We ran LDA on cubic CdHe2HfF6 [#225] (constrained to the CdHe2TiF6 lattice) and found that its lowest optical phonon at the zone centre (negative if imaginary) is -126.8 cm⁻¹.
We ran r2SCAN+D4 on monoclinic InAl2Te3 [#12] (remark: doubtful: it includes the strain energy of another functional's geometry) and found that its energy of formation is -0.44 eV/atom.
We ran HSE on hexagonal SrAuSb [#187] and found that its bulk modulus is 52 GPa.
When trigonal Ti2VAlC2 [#156] (constrained to the Ti2NbAlC2 lattice) is calculated with GGA-PBEsol (remark: doubtful), the resistivity from phonons at 300 K (in the basal plane) is 31.18 μΩ cm, the resistivity from phonons at 300 K (along c) is 154.0 μΩ cm, the electron-phonon coupling constant λ is 0.259 and the electrons' mean free path at 300 K is 9.175 nm.
When orthorhombic AlIn2N3 [#44] is calculated with HSE, the theoretical band gap is 1.61 eV.
When orthorhombic LaYSe3 [#43] is calculated with HSE, the highest zone-centre vibration of the computed cell is 218.8 cm⁻¹ and the energy of mixing from La2Se3 and Y2Se3 in the Fddd structure is 19.24 meV/atom.
When cubic YbPdAg4 [#216] is calculated with r²SCAN, the volume is 19.0 Å³/atom.
We ran r²SCAN on YbCo2 [Fd-3m] (+2% biaxial strain in the (001) plane) (remark: without LO-TO splitting) and found that its top optical phonon is 261 cm-1.
When Ga2AlP2Sb [I-4m2] is calculated with TM, the hole mass (harmonic mean over directions) is 0.204 m_e.
We ran r²SCAN on orthorhombic MgRuZn [#74] and found that its electron-phonon coupling constant λ is 0.446 and its electrons' mean free path at 300 K is 7.770 nm.
When Hf2VIrO8 [Cmm2] is calculated with PET-MAD-S 1.6 (machine-learned potential), the lowest optical phonon at the zone centre (negative if imaginary) is 74.17 cm⁻¹.
We ran MACE-MPA-0 (machine-learned potential) on hexagonal VAuGa [#189] (remark: not the ground state; doubtful: it relaxed to a cell whose proportions differ from the given one's by over 8%) and found that its energy of formation is -0.03 eV/atom.